First-principles data

formula, space group, method, remark, result
NiAl (110) (Pm-3m) deposited on Ba3As2O8 (01-12) (R-3m), -, r2SCAN+rVV10, this method failed a lab check: work of separation, work of separation 0.775 J/m²
P6222 NbGe2(10-10) on P4/nmm CaHI(001), -, r2SCAN+rVV10, -, shortest distance across 3.07 Å; interface dipole 0.399 eV
TiSb2 (101) (I4/mcm)/Cu2ZnSnS4 (100) (I-4) contact, -, r2SCAN+rVV10 with HSE06 band edges, this method failed a lab check: a barrier's change between two metals on one substrate, electron barrier 0.553 eV; hole barrier 0.777 eV
Fm-3m Au(110) on F-43m AlAs(110), -, r2SCAN+rVV10, -, shortest distance across 2.48 Å; interface dipole 0.248 eV
P6/mmm TaB2(10-11) on Fm-3m Li2O(111), -, r2SCAN+rVV10 with HSE06 band edges, this method failed a lab check: a barrier's change between two metals on one substrate, electron barrier 3.30 eV; hole barrier 3.37 eV
Li2ThPt2, I4/mmm, r2SCAN, -, density 11.10 g/cm³; energy above competing phases 41 meV/atom; cohesive energy 4.95 eV/atom; states at Fermi level 0.44 per eV per atom
W in contact with BAs (110), -, r2SCAN with HSE06 band edges, this method failed a lab check: a barrier's change between two contacts on one III–V crystal; this method failed a lab check: a barrier's change between two nitrides or other such compounds on Si or Ge, electron barrier 1.33 eV; hole barrier 0.434 eV
"InGaP (50% In)/In0.5Al0.5As0.5625P0.4375 heterojunction, strained to GaAs (001)", -, HSE06 + spin-orbit coupling, -, electron barrier from the first layer into the second 0.0948 eV; hole barrier from the first layer into the second -0.124 eV; calculated first layer's gap 1.94 eV; calculated second layer's gap 1.91 eV